## SiGeO4 (space group Cmmm), (100) surface, 9.2 Å film
PBEsol results
remark: doubtful: it includes the strain energy of another functional's geometry
γ<sub>surf</sub>: 1.37 J/m²